DFT results

Compound; Space group; System; Theory; Remark; Result
MgO; -; substitutional nickel on the magnesium site, charge 0, spin 1, about Oh symmetry, nucleus: Ni with 6 O at 2.11 Å, part of the defect and with the most spin; DD-PBE0 on HSE06 geometries; "transition-metal guests' couplings missed their lab check; much of the isotropic part may be the PAW potential's error; the orbital term is left out, and may be large"; A_iso(⁶¹Ni) 77.9 MHz
AlN; -; substitutional tungsten on the aluminum site, charge -1, spin 2, about Cs symmetry, nucleus: Al with 4 N at 1.85 to 1.90 Å, 3.17 Å from the atom with the most spin, mean of 2 alike; DD-PBE0 on HSE06 geometries; sensitive to the k-mesh; net spin within the atom's Voronoi cell 0.025 electrons
a-InGaZnO4 cooled at a rate of 270 × 10¹² K/s; -; "Ga atom (bonded to 4 O; 3.14 Å from the defect) at an O vacancy (charge +2; the missing O was bonded to 1 In, 1 Ga and 1 Zn; nearest metals Zn at 1.9 Å, In at 2.2 Å, Zn at 2.5 Å, Ga at 3.1 Å and Zn at 3.4 Å)"; HSE06 on r²SCAN geometries; "such values missed their lab check; a learned potential made the glass; includes a lasting rearrangement of the glass"; ⁷¹Ga NMR quadrupolar coupling parameter C_Q -21.9 MHz
the reaction AlH(CH3)2* → Al(CH3)2* + H* on Al-terminated γ-TiAl(110) precovered with 3.7 CH3CH(CH3)O per nm²; -; 1.37 nm² cell; harmonic transition-state theory on r²SCAN+rVV10//rev-vdW-DF2; "the same calculation in rev-vdW-DF2 missed its lab check on clean surfaces' barriers; an adsorbed state may be short-lived; the layer rearranges into a higher form than its reference, and a lower one may exist; the search may have missed a lower arrangement of the layer; the barrier may be far too high, as the top wasn't joined to the reactant; no saddle, as the path falls straight to the products; the slab's lower magnetic state isn't used; further bonds break past the saddle"; "log10 of the rate constant of the forward reaction in s⁻¹ at 200 °C 8.2; log10 of the rate constant of the forward reaction in s⁻¹ at 300 °C 9.0; log10 of the rate constant of the forward reaction in s⁻¹ at 400 °C 9.6"
bare InP(110); -; "etch step *PH2 + *PH → *P + PH3(g) (PH3 forming from PH2 and a neighbouring PH; once the site has reacted with 3 HBr), 1.47 nm² cell"; r²SCAN+rVV10; "other bonds change too; the initial surface may have a lower form; the reference surface relaxed to a lower form"; ΔE_ZPE for the reaction to the separated products -0.05 eV
O diffusion along the Σ3(111)[1-10] symmetric tilt GB in bcc Mo; -; -; GGA-PBEsol; the same calculation in r2SCAN missed its lab check; "relative energy of substitutional O, referenced to the most stable O state there 0.81 eV; relative energy of interstitial O, referenced to the most stable O state there 0.00 eV"
amorphous gallium zinc oxide with an atomic Ga:Zn ratio of 2:1; -; "Ga atom (neighbours O at 1.80, 1.86, 1.87 and 1.89 Å; nearest metal Ga at 3.02 Å), defect-free quenched configuration #6"; r²SCAN; "not checked against measurements; a learned potential made the glass"; ΔEB(Ga 1s, initial state) with respect to the pristine-film Ga average 0.08 eV
borophosphosilicate glass with three B and two P to 14 Si (modelled as Si28B6P4O75); -; reaction B-O + CH3OH → B-OCH3 + H-O of one molecule with one B-O bond, at one 1.38 Å bond picked for a low transition state, with the attacked B bonded to 3 O, and the leaving O to 1 B and 1 Si at an angle of 127° to the bond; PBE0-D3(BJ) on r²SCAN+rVV10 geometries; the glass is a bond-switching model; "calculated E_LUMO − E_HOMO at Γ for the starting cell without the molecule 7.73 eV; calculated zone-center band gap of the supercell with the intact molecule next to the reaction site 7.72 eV; calculated electronic gap of the cell at k = 0 in the transition state (TS) 7.76 eV; calculated zone-centre energy gap of the cell at the product geometry 7.76 eV"
a-InGaZnO (In:Ga:Zn = 1:4:1); -; "H atom (neighbours In at 1.83 Å (which has 5 O), Ga at 1.84 Å (4 O); nearest O at 2.32 and 2.53 Å) at an O vacancy holding two H (charge 0; as two H on metals; the missing O was bonded to 1 In, 1 Ga and 2 Zn; nearest metals Zn at 1.9 Å, Zn at 2.0 Å, In at 2.2 Å, Ga at 2.3 Å and Ga at 3.6 Å)"; LAK on r²SCAN geometries; "such values missed their lab check, which had only other elements; a learned potential made the glass; includes a lasting rearrangement of the glass"; "²H quadrupole coupling constant C_Q 0.070 MHz; EFG asymmetry parameter η 0.09"
Cl-exchanged β-Si3N4(0001) (6.0 NH2 and 6.0 NH per nm², 6.0 NH2→Cl exchanges per nm²); -; one impact of a neutral 50 eV Ar atom, 0° incidence (along the normal), aimed 0.1 Å from the top Si atom, passing an Cl 1.7 Å above the top at 1.00 Å and an Si 0.1 Å below the top at 0.10 Å, slab temperature 0 K; RPBE on r²SCAN geometries; "not checked against measurements; an atom too slow to escape was removed all the same; one trajectory, not a mean"; energy of the relaxed post-impact slab and all outgoing species at rest, relative to the initial slab plus the isolated projectile 8.59 eV
clean W(110) surface after addition of 28.3 H/nm²; -; recoil ejection of WH from the surface, WH kicked as a whole normal to and out of the surface, 10 W-W and 4 W-H bonds to the surface, W lying 1.73 Å below the top atom, 0.85 nm² lateral cell, 0 K; RPBE on r²SCAN geometries; the same calculation in r2SCAN missed its lab check on differences between elements' cohesive energies; E_removal (neutral WH to infinite separation, unrelaxed) 9.21 eV
hydroxylated monoclinic HfO2(-111), with 2.3 terminal OH, 2.3 bridging OH and 2.3 H2O per nm²; -; "surface Hf atom (bonded to 6 O, and to O of the adsorbate; 1.9 Å below the adsorbate-free surface's top heavy atom) beside reacted hexafluoroacetylacetone (enol) (split into C5HF6O2 (on Hf) and H (on O)), coverage 0.76 per nm²"; r²SCAN ΔSCF on r²SCAN+rVV10 geometries; "its lab check passed, but had no case like this; its calibration, in a metal, may not carry over; other products may be lower; less sure for a transition metal in a compound"; Hf 4f7/2 core ionization energy (relative to the vacuum level of the surface with no adsorbate, calibrated using one experimental peak) 21.34 eV
interstitial Au impurity in hydrogenated silicon nitride dielectric (amorphous SiN:H, [H] = 20 at.%); -; q = +3, ensemble mean over amorphous models, lowest-energy site in each; r²SCAN; "this method missed its lab check; the glass is a bond-switching model; the guest binds to a flaw of the glass in some cells"; shortest Au–X distance (X = any atom) 1.96 Å
reaction AlH2(Me-amd)* → AlH(Me-amd)* + H* on Al-terminated NiAl(100); -; Me-amd: N,N'-dimethylacetamidinate; harmonic transition-state theory on rev-vdW-DF2; this method missed its lab check on barriers; "log10 of the rate constant of the forward reaction in s⁻¹ at 200 °C 7.8; log10 of the rate constant of the forward reaction in s⁻¹ at 300 °C 8.8; log10 of the rate constant of the forward reaction in s⁻¹ at 400 °C 9.6; log10 of the reverse reaction rate per site in s⁻¹ at unit coverages and 300 °C 9.3; log10 of the reactive uptake coefficient per gas-surface collision at T = 300 °C 0.0"
alpha-Al2O3; R-3c; Ca on Al's site next to interstitial H, charge +2, spin 1, about C1 symmetry, nucleus: H with 1 O at 0.99 Å, part of the defect, 6.44 Å from the atom with the most spin; DD-PBE0 on HSE06 geometries; -; "¹H isotropic hyperfine coupling constant 0.12 MHz; ¹H dipolar hyperfine coupling T (A∥ = a_iso + 2T) 0.47 MHz; net spin within the atom's Voronoi cell 0.000 electrons"
dissociation of BH2N(C(CH3)(NCH(CH3)2))(CH(CH3)2)* into iPr-amd* and BH2* on the Co(0001) surface; -; iPr-amd: N,N'-diisopropylacetamidinate; harmonic transition-state theory on rev-vdW-DF2; "this method missed its lab check on barriers; a lower, chelated state may have been missed"; "log10 of the rate constant of the forward reaction in s⁻¹ at 200 °C 3.2; log10 of the rate constant of the forward reaction in s⁻¹ at 300 °C 5.0; log10 of the rate constant of the forward reaction in s⁻¹ at 400 °C 6.3"
interstitial H in non-crystalline In-Si oxide of metal ratio In:Si = 14:1; -; -; HSE; "a learned potential made the glass; not checked against measurements; leaves out levels buried in the valence band; some of its traps are shallow in r2SCAN, and may ionise in a larger cell"; standard deviation over sites of the occupied Kohn-Sham defect level, charge -1, hydroxyl beside two trapped electrons 0.37 eV
GaAs; -; tin-oxygen pair (Sn_Ga–O_As), charge +1, spin 1/2, about C3v symmetry, nucleus: Ga with 1 O at 2.03 Å and 3 As at 2.44 to 2.51 Å, 3.82 Å from the atom with the most spin, mean of 3 alike; PBEsol on HSE06 geometries; "this charge is never the stable one; the isotropic part lacks core polarization"; "gallium-69 contact hyperfine constant 1.06 MHz; anisotropic part (A∥ − a_iso)/2 of the ⁶⁹Ga hyperfine interaction 2.48 MHz"
cubic BN (F-43m) with a 1.56% C fraction on the N sublattice (1.3×10²¹ cm⁻³); -; regular array of uncharged dopant atoms, r2SCAN-optimized cell of the undoped host, site point group 3m, spin-orbit effects omitted; LAK on r²SCAN geometries; "not checked against measurements; another form is close in energy, and other methods may prefer it"; "energy shift on doping of the lowest component of the split valence band maximum in the minority-spin channel -0.635 eV; spectral weight of the lowest VBM-derived level (minority spin) 8 %; ΔE on doping, 2nd-lowest split VBM level (minority spin) -0.259 eV; spectral weight of the second-lowest minority-spin level derived from the valence-band edge 21 %; doping-induced shift of the third-lowest split valence-band-edge level in the minority-spin channel 0.153 eV; spectral weight of the third-lowest split valence-band-edge level in the minority-spin channel 58 %"
otherwise bare AlAs(110); -; "reaction C(CH3)3* → H* + CH2C(CH3)2(g) (β-hydride elimination; the group's β H atom goes to the Al atom that bore the alkyl) at two bonded surface atoms (Al-C(CH3)3 and bare As), 1.36 nm² simulation cell"; rev-vdW-DF2//r²SCAN+rVV10; not checked against measurements; "ΔE_rxn (separated products) 1.05 eV; reaction energy to the adsorbed products, before desorption 0.75 eV; desorption energy of the gaseous product 0.30 eV"
Ru(cyclo[CH2CHCHCHCHCH])(PhEt) adsorbed on Ru(10-11); -; PhEt: ethylbenzene; optB88-vdW//rev-vdW-DF2; "the same calculation in rev-vdW-DF2 missed its lab check; an adsorbate's ring lies on the surface, and has nearly left its metal"; formation energy relative to Ru(s), CH4(g) and H2(g) 10.05 eV
hexagonal La2O3; -; hydrogen-aluminum pair (H_i–Al_La), charge +1, C1 but nearly Cs symmetry, atom: the defect's Al, with 4 O as neighbours; r²SCAN; -; "on-site force constant along the stiffest axis (all other atoms fixed) 27.2 eV/Å²; second-largest eigenvalue of the single-atom Hessian (all other atoms frozen) 24.6 eV/Å²; self-force constant along the softest principal axis with the rest of the lattice frozen 21.7 eV/Å²"
a-InGaZnO (In:Ga:Zn = 1:1:4); -; "Zn atom (bonded to 4 O; 2.59 Å from the defect) at interstitial H (charge +1; as a hydroxyl; nearest metals Zn at 2.4 Å, Zn at 2.4 Å, Zn at 2.4 Å, Zn at 2.6 Å and In at 2.7 Å)"; r²SCAN; "not checked against measurements; a learned potential made the glass; includes a lasting rearrangement of the glass; without the cell's charged background, about 0.2 eV higher per unit of positive charge; with the core hole its sign may differ"; "ΔEB(Zn 1s, initial state) with respect to the pristine-film Zn average 0.46 eV; Zn 1s BE shift (initial state only, same atom, defective minus pristine) 0.03 eV"
RuTi; Pm-3m; Na on Ru's site, rich limits set by the pure elements or spontaneous vacancies, ignoring other compounds; PBEsol on r²SCAN geometries; not checked against measurements; "heat of solution of bulk sodium at the Ru-rich limit 4.12 eV; heat of solution of bulk sodium at the Ti-rich limit 2.61 eV"